1. reaction RhCl(PF3)2(g) + 1/2 H2O(g) → Rh(s) + 2 PF3(g) + 1/4 O2(g) + HCl(g): rev-vdW-DF2 (remark: this method missed its lab check, putting depositions too far uphill) electronic reaction energy 1.10 eV, reaction free energy with each gas at 1 bar (200 °C) -0.27 eV, reaction free energy with each gas at 1 bar (300 °C) -0.51 eV, reaction free energy with each gas at 1 bar (400 °C) -0.74 eV
2. protolytic elimination of HCl from HfCl$_{4}$ + HI to form HfCl$_{3}$I in the gas phase: ωB97M-V//ωB97X-D3(BJ) Eckart tunneling factor at the highest transition state (100 °C) 1.1, Eckart tunneling factor at the highest transition state (200 °C) 1.1, Eckart tunneling factor at the highest transition state (300 °C) 1.1, Eckart tunneling factor at the highest transition state (400 °C) 1
3. α-cristobalite SiO$_{2}$(101) slab with single (Q3) silanols at a coverage of 4.9 nm⁻², N atom (in C9H17N2O3Zr; bonded to 2 C and Zr; accepting an H bond from O; one of 2 alike) of the adsorbed product of the step O-Zr(C5H5)(NMe2)2* + O3 → O-Zr(C5H5)(NMe2)(NMeCH2-OOOH)* (earlier: ZrCp(NMe2)3 binds at O-H and loses NMe2 as HNMe2), at a coverage of 0.61/nm²: HSE06 ΔSCF on r2SCAN+rVV10 geometries (remark: its lab check passed, but had no case like this; the product may have lower forms) core-level N 1s binding energy (from the vacuum level of the adsorbate-free surface, calibrated to one measured line) 403.76 eV
4. Cu (space group Fm$\bar{3}$m, #225), Ag solute atom at the (111) surface, unreconstructed stepped (557) surface with 12.4 Å wide terraces and close-packed A-type steps ({100}-type microfacets), one Ag every 7.6 Å along the step direction: r2SCAN+rVV10 on rescaled PBEsol geometries (remark: not checked against measurements) binding energy to the step (from its best terrace site to its best step site, positive if it gathers at steps) 0.19 eV, change in the step energy per length (on moving the Ag from the terrace to the step) -26 meV/Å, log10 of the ratio of its best step site's occupancy to its best terrace site's (dilute Boltzmann estimate at 25 °C) 3.3, log10 of the ratio of its best step site's occupancy to its best terrace site's (dilute Boltzmann estimate at 200 °C) 2.1, log10 of the ratio of its best step site's occupancy to its best terrace site's (dilute Boltzmann estimate at 400 °C) 1.5
5. O interstitial near the amorphous Al$_{2}$O$_{3}$/amorphous InGa$_{3}$Zn$_{2}$O$_{8}$ interface, 0.9 Å into the amorphous InGa3Zn2O8 from interface 2, bonded to 1 Al + 1 In + 1 O at charge +2, bonded to 1 Ga + 1 In + 1 Zn at charge -2: HSE06 (remark: one site in one model; a metastable level; includes a wider rearrangement of the stack; the defect moves or rebonds away from this site; not converged with the cell's size; its depth differs with its charge; this method missed its lab check) transition level above valence band of amorphous InGa3Zn2O8 (-1/-2) 1.12 eV, transition level below conduction band of amorphous InGa3Zn2O8 (-1/-2) 1.74 eV, transition level above valence band of amorphous Al2O3 (-1/-2) 0.74 eV, transition level below conduction band of amorphous Al2O3 (-1/-2) 4.70 eV
6. the gas-phase dissociation NbS⁺ → Nb⁺ + S: ωB97M-V//ωB97X-D3(BJ) (remark: not checked against measurements; unsure, as CCSD(T) disagrees; an atom's spin-orbit lowering may be too small) dissociation energy at 0 K 4.63 eV
7. SnFI$_{2}$⁺ + I dissociation pathway of isolated SnFI$_{3}$⁺: ωB97M-V//ωB97X-D3(BJ) (remark: not checked against measurements) dissociation energy at 0 K 0.88 eV
8. Ta(CH$_{3}$)I$_{4}$ on Al-terminated Al$_{3}$Ta(110): RPBE//rev-vdW-DF2 (remark: the same calculation in rev-vdW-DF2 missed its lab check) formation energy (against Ta(s), CH4(g), HI(g) and H2(g)) -2.51 eV
9. the gas-phase dissociation SbH2(SH) → SbH2 + SH: B2GP-PLYP-D3(BJ)//ωB97X-D3(BJ) (remark: not checked against measurements) bond dissociation energy at 0 K 2.47 eV
10. lone potassium atom on a free-standing one-layer 1H-MoSe$_{2}$ membrane with a small pore of two neighbouring missing Se columns: rev-vdW-DF2 on r2SCAN+rVV10 geometries (remark: not checked against measurements) barrier to pass through the sheet from where it lands 1.71 eV
11. gaseous HfCpCl2⁻, singlet, anion of: dichloro(cyclopentadienyl)hafnium: r2SCAN-D4//ωB97X-D3(BJ) (remark: a ground state's spin is unsure) electronic energy of the triplet relative to the singlet -0.02 eV
12. amorphous HfF4, ligand transfer F* + Al(CH3)3 → CH3* + AlF(CH3)2, which hands CH3 to a top Hf atom (originally bonded to 6 F), 1.39 nm² cell: rev-vdW-DF2//r2SCAN+rVV10 (remark: not checked against measurements; one site of one small amorphous model) adsorption energy before reaction (negative if bound) -1.19 eV, reaction energy (from the separated reactants to the separated products) 0.16 eV, reaction energy (from the separated reactants to the adsorbed products, before desorption) -1.34 eV, desorption energy of the gaseous product 1.49 eV